Calculated properties

Compound & Symmetry & Case & Functional & Density of states within about 0.4 eV of the Fermi level [states/eV per atom] \\
\hline
Sc$_{2}$Ag$_{3}$Ga$_{2}$ & C2/m, monoclinic & Hg incorporated on the Ga sublattice, 1 of 8 replaced & HSE03 & 0.486 \\